Calculated properties

Within r2SCAN ΔSCF on r2SCAN+rVV10 geometries, a C atom (in C3H7Cl2Si; bonded to 2 H, C and Si) of the adsorbed product of the step O-H* + Si(nPr)Cl3 → O-Si(nPr)Cl2* + HCl on α-cristobalite SiO₂(101) surface with 4.9 single silanol groups per nm² (coverage 0.61 per nm²) (remark: its lab check passed, but had no case like this; the product may have lower forms) is found to have a core-level C 1s binding energy (from the vacuum level of the adsorbate-free surface, calibrated to one measured line) of 290.18 eV. Within PBEsol ΔSCF on r2SCAN+rVV10 geometries, a C atom (in C14H16Ru; bonded to H, 2 C and Ru, and to Ru of the surface) of reacted Ru(EtCp)2 (split into C14H16Ru (on Ru) and 2 × H (on Ru)) on bare (0001)-oriented ruthenium surface (coverage 0.99 per nm²) (remark: its lab check passed, but had no case like this; other products may be lower) is found to have a core-level C 1s binding energy (from the Fermi level, calibrated to one measured line) of 284.58 eV. Within RPBE ΔSCF on r2SCAN+rVV10 geometries, a C atom (in C9H17N2Zr; bonded to H, 2 C and Zr; one of 5 alike) of reacted ZrCp(NMe2)3 (split into C9H17N2Zr (on Mo and O) and C2H6N (on Mo)) on Mo(110) with half a monolayer of O adsorbed at three-fold hollows in a (2×1) pattern (coverage 0.89 per nm²) (remark: its lab check passed, but had no case like this; other products may be lower) is found to have a core-level C 1s binding energy (from the Fermi level, calibrated to one measured line) of 284.87 eV. A C atom (in C5H9N2, which has no bond to the surface; bonded to 3 H and N; C-N 1.45 Å) of reacted 1,3-dimethylimidazol-2-ylidene (turned into C5H9N2 (with H from the slab, with no bond to the surface)) on OH- and H-passivated Si(100)-2×1 (one of each per dimer, OH lining one side of the row and H the other) (coverage 0.85 per nm²) was studied in PBEsol ΔSCF on r2SCAN+rVV10 geometries (remark: other products may be lower), where its core-level C 1s binding energy (from the vacuum level of the adsorbate-free surface, calibrated to one measured line) equals 292.11 eV. A C atom (bonded to H, C and N; one of 2 alike) of intact adsorbed 1,3-dimethylimidazol-2-ylidene on OH-terminated m-HfO₂(1̄11) (terminal OH: 2.3 nm⁻², bridging OH: 2.3 nm⁻²) (coverage 0.76 per nm²) was studied in PBEsol ΔSCF on r2SCAN+rVV10 geometries (remark: its lab check passed, but had no case like this), where its core-level C 1s binding energy (from the vacuum level of the adsorbate-free surface, calibrated to one measured line) equals 291.31 eV. Within r2SCAN ΔSCF on r2SCAN+rVV10 geometries, a C atom (in CHF2; bonded to H and 2 F, and to O of the surface) of reacted CF2 (turned into CH2F2O (with H2O from the slab, with no bond to the surface)) on amorphous Al2O3 with 7.2 OH per nm² (coverage 0.90 per nm²) (remark: its lab check passed, but had no case like this; one small patch, and a learned potential made the glass; the surface is metastable, as it has a lower form; other products may be lower) is found to have a core-level C 1s binding energy (from the vacuum level of the adsorbate-free surface, calibrated to one measured line) of 297.46 eV.